With r2SCAN, we obtain for a Zn atom (bonded to 4 O and 1 H; to 4 O without the defect; 2.16 Å from the defect) at interstitial H (charge -1; as H on metal; nearest metals In at 1.8 Å, Zn at 2.2 Å, In at 2.8 Å, In at 3.2 Å and In at 3.2 Å) in amorphous In-Ga-Zn oxide (In:Ga:Zn = 10:1:1) (remark: not checked against measurements; a learned potential made the glass; usually not the lowest form at this charge; includes a lasting rearrangement of the glass; without the cell's charged background, about 0.2 eV higher per unit of positive charge; with the core hole its sign may differ) an initial-state ΔBE(Zn 1s) vs. the Zn mean in the defect-free film of -0.24 eV and an initial-state contribution to the Zn 1s binding energy shift, referenced to the same atom with no defect present of 0.20 eV.
With r2SCAN, we obtain for a Zn atom (bonded to 4 O; 2.46 Å from the defect) at interstitial H (charge -1; as a hydroxyl; nearest metals Zn at 2.5 Å, Ga at 2.5 Å, Zn at 2.5 Å, Ga at 2.6 Å and Ga at 3.0 Å) in gallium zinc oxide (amorphous, 1 Ga per 1 Zn) (remark: not checked against measurements; a learned potential made the glass; metals trap two of the electrons; includes a lasting rearrangement of the glass; without the cell's charged background, about 0.2 eV higher per unit of positive charge; with the core hole its sign may differ) an initial-state ΔBE(Zn 1s) vs. the Zn mean in the defect-free film of 0.63 eV and an initial-state contribution to the Zn 1s binding energy shift, referenced to the same atom with no defect present of 0.53 eV.
With r2SCAN, we obtain for a Zn atom (bonded to 4 O; 2.71 Å from the defect) at interstitial H (charge -1; as a hydroxyl; nearest metals Zn at 2.4 Å, Zn at 2.4 Å, Zn at 2.7 Å, Zn at 2.9 Å and Ga at 3.3 Å) in amorphous Ga-Zn oxide (Ga:Zn = 1:2) (remark: not checked against measurements; a learned potential made the glass; metals trap two of the electrons, and in HSE06 such forms are almost never as stable as charge +1; includes a lasting rearrangement of the glass; without the cell's charged background, about 0.2 eV higher per unit of positive charge; with the core hole its sign may differ) an initial-state ΔBE(Zn 1s) vs. the Zn mean in the defect-free film of 0.16 eV and an initial-state contribution to the Zn 1s binding energy shift, referenced to the same atom with no defect present of 0.26 eV.
With r2SCAN, we obtain for a Zn atom (bonded to 4 O; 3.11 Å from the defect) at an O vacancy holding one H (charge +1; as H on metal; the missing O was bonded to 4 In; nearest metals In at 2.1 Å, In at 2.3 Å, In at 2.3 Å, In at 2.5 Å and In at 3.1 Å) in amorphous In-Ga-Zn oxide (In:Ga:Zn = 3:1:1) (remark: not checked against measurements; a learned potential made the glass; without the cell's charged background, about 0.2 eV higher per unit of positive charge; with the core hole its sign may differ) an initial-state ΔBE(Zn 1s) vs. the Zn mean in the defect-free film of -0.10 eV and an initial-state contribution to the Zn 1s binding energy shift, referenced to the same atom with no defect present of -0.01 eV.
With r2SCAN, we obtain for a Zn atom (bonded to 4 O; 2.43 Å from the defect) at an O vacancy with one H 2.3 Å away (charge -1; as H on metal; the missing O was bonded to 1 In and 3 Zn; the metals nearest to the vacant site are In at 1.5 Å, Zn at 1.7 Å, Zn at 1.9 Å, Zn at 2.4 Å and Zn at 3.4 Å) in amorphous In-Zn oxide (In:Zn = 1:1) (remark: not checked against measurements; a learned potential made the glass; it may ionize in a larger cell; metals trap two of the electrons, and in HSE06 such forms are almost never as stable as charge +1; without the cell's charged background, about 0.2 eV higher per unit of positive charge; with the core hole its sign may differ) an initial-state ΔBE(Zn 1s) vs. the Zn mean in the defect-free film of 0.48 eV and an initial-state contribution to the Zn 1s binding energy shift, referenced to the same atom with no defect present of 0.29 eV.
Calculations on a Zn atom (bonded to 4 O; 3.74 Å from the defect) at interstitial H (charge +1; as a hydroxyl; nearest metals Zn at 2.3 Å, Zn at 2.4 Å, Zn at 2.5 Å, Zn at 2.6 Å and Zn at 3.1 Å) in indium zinc oxide (amorphous, 1 In per 5 Zn) with r2SCAN (remark: not checked against measurements; a learned potential made the glass; without the cell's charged background, about 0.2 eV higher per unit of positive charge; with the core hole its sign may differ) yield an initial-state ΔBE(Zn 1s) vs. the Zn mean in the defect-free film of -0.10 eV and an initial-state contribution to the Zn 1s binding energy shift, referenced to the same atom with no defect present of -0.06 eV.
With r2SCAN, we obtain for a Zn atom (bonded to 4 O; 3.38 Å from the defect) at an O vacancy holding two H (charge 0; as two H on metals; the missing O was bonded to 3 Ga and 1 Zn; nearest metals Ga at 1.7 Å, Ga at 2.0 Å, Ga at 2.4 Å, Zn at 2.7 Å and Ga at 3.5 Å) in amorphous 1:4:1 indium-gallium-zinc oxide (remark: not checked against measurements; a learned potential made the glass; with the core hole its sign may differ) an initial-state ΔBE(Zn 1s) vs. the Zn mean in the defect-free film of -0.01 eV and an initial-state contribution to the Zn 1s binding energy shift, referenced to the same atom with no defect present of -0.26 eV.
With r2SCAN, we obtain for a Zn atom (bonded to 4 O and 1 H; to 4 O without the defect; 1.89 Å from the defect) at an O vacancy holding one H (charge -1; as H on metal; the missing O was bonded to 2 Ga and 2 Zn; nearest metals Ga at 1.6 Å, Zn at 1.7 Å, Zn at 2.0 Å, Ga at 2.5 Å and Zn at 3.4 Å) in amorphous InGaZnO4 cooled from the melt at 3 K/ps (remark: not checked against measurements; a learned potential made the glass; it may ionize in a larger cell; metals trap two of the electrons, and in HSE06 such forms are almost never as stable as charge +1; without the cell's charged background, about 0.2 eV higher per unit of positive charge; with the core hole its sign may differ) an initial-state ΔBE(Zn 1s) vs. the Zn mean in the defect-free film of -0.18 eV and an initial-state contribution to the Zn 1s binding energy shift, referenced to the same atom with no defect present of 0.13 eV.
Calculations on a Zn atom (bonded to 4 O; 2.44 Å from the defect) at interstitial H (charge +1; as a hydroxyl; nearest metals Ga at 2.4 Å, Zn at 2.4 Å, Zn at 2.6 Å, In at 2.6 Å and In at 2.7 Å) in amorphous In-Ga-Zn oxide (In:Ga:Zn = 3:2:1) with r2SCAN (remark: not checked against measurements; a learned potential made the glass; without the cell's charged background, about 0.2 eV higher per unit of positive charge; with the core hole its sign may differ) yield an initial-state ΔBE(Zn 1s) vs. the Zn mean in the defect-free film of 0.04 eV and an initial-state contribution to the Zn 1s binding energy shift, referenced to the same atom with no defect present of 0.14 eV.
With r2SCAN, we obtain for a Zn atom (bonded to 4 O; 2.55 Å from the defect) at interstitial H (charge +1; as a hydroxyl; nearest metals Zn at 2.4 Å, Zn at 2.5 Å, Zn at 2.6 Å, Ga at 2.9 Å and Zn at 3.2 Å) in amorphous 2:1:3 indium-gallium-zinc oxide (remark: not checked against measurements; a learned potential made the glass; includes a lasting rearrangement of the glass; without the cell's charged background, about 0.2 eV higher per unit of positive charge; with the core hole its sign may differ) an initial-state ΔBE(Zn 1s) vs. the Zn mean in the defect-free film of 0.04 eV and an initial-state contribution to the Zn 1s binding energy shift, referenced to the same atom with no defect present of 0.15 eV.
Calculations on a Zn atom (bonded to 4 O; to 5 O without the defect; 2.75 Å from the defect) at an O vacancy with one H 4.1 Å away (charge -1; as H on metal; the missing O was bonded to 1 In and 3 Zn; the metals nearest to the vacant site are In at 1.4 Å, Zn at 1.8 Å, Zn at 2.1 Å, Zn at 2.7 Å and Zn at 3.3 Å) in indium zinc oxide (amorphous, 1 In per 3 Zn) with r2SCAN (remark: not checked against measurements; a learned potential made the glass; it may ionize in a larger cell; metals trap two of the electrons, and in HSE06 such forms are almost never as stable as charge +1; without the cell's charged background, about 0.2 eV higher per unit of positive charge; with the core hole its sign may differ) yield an initial-state ΔBE(Zn 1s) vs. the Zn mean in the defect-free film of 0.14 eV and an initial-state contribution to the Zn 1s binding energy shift, referenced to the same atom with no defect present of 0.20 eV.
Calculations on a Zn atom (bonded to 4 O; 3.72 Å from the defect) at interstitial H (charge -1; as H on metal; nearest metals Zn at 1.6 Å, Zn at 2.4 Å, In at 2.7 Å, In at 3.3 Å and In at 3.4 Å) in amorphous In-Zn oxide (In:Zn = 2:1) with r2SCAN (remark: not checked against measurements; a learned potential made the glass; usually not the lowest form at this charge; without the cell's charged background, about 0.2 eV higher per unit of positive charge; with the core hole its sign may differ) yield an initial-state ΔBE(Zn 1s) vs. the Zn mean in the defect-free film of -0.06 eV and an initial-state contribution to the Zn 1s binding energy shift, referenced to the same atom with no defect present of -0.32 eV.